* amorphous In-Ga-Zn oxide (In:Ga:Zn = 1:3:6), hydroxyl's O at interstitial H (charge +1): r²SCAN with half a core hole (remark: such values missed their lab check; a learned potential made the glass; some sites aren't minima in HSE06; some sites include a lasting rearrangement of the glass) SD (1σ) of the shift in O K-edge XANES centroid energy over 31 sites 0.22 eV, mean O K-edge XAS centroid shift for the 7 sites bonded to 1 Ga and 1 Zn, relative to the same atom in the defect-free structure 1.38 eV, mean O K-edge XAS centroid shift for the 3 sites bonded to 1 Ga and 2 Zn, relative to the same atom in the defect-free structure 1.19 eV, mean O K-edge XAS centroid shift for the 3 sites bonded to 1 In and 1 Zn, relative to the same atom in the defect-free structure 1.48 eV, mean O K-edge XAS centroid shift for the 6 sites bonded to 1 In and 2 Zn, relative to the same atom in the defect-free structure 1.44 eV, per-atom defect-induced shift of the O K-edge centroid, averaged over the 8 O sites coordinated by 3 Zn 1.37 eV
* a-InGaZnO (In:Ga:Zn = 1:1:2), O atom (of those within 4 Å) whose 1s level changes most at an O vacancy (charge 0): LAK with a full core hole on r²SCAN geometries (remark: such values missed their lab check; a learned potential made the glass; some sites may ionize in a larger cell; some sites aren't minima in HSE06; some sites include a lasting rearrangement of the glass) SD (1σ) of the shift in O K-edge XANES centroid energy over 32 sites 0.23 eV, mean O K-edge XAS centroid shift for the 4 sites bonded to 2 Ga and 1 Zn, relative to the same atom in the defect-free structure 0.22 eV, mean O K-edge XAS centroid shift for the 3 sites bonded to 1 Ga and 3 Zn, relative to the same atom in the defect-free structure -0.14 eV, O K-edge XAS centroid shift versus the same atom in the defect-free cell, averaged over 3 sites with 1 In, 1 Ga and 1 Zn neighbours 0.15 eV, O K-edge XAS centroid shift versus the same atom in the defect-free cell, averaged over 7 sites with 1 In, 1 Ga and 2 Zn neighbours -0.11 eV, mean O K-edge XAS centroid shift for the 3 sites bonded to 1 In and 3 Zn, relative to the same atom in the defect-free structure 0.08 eV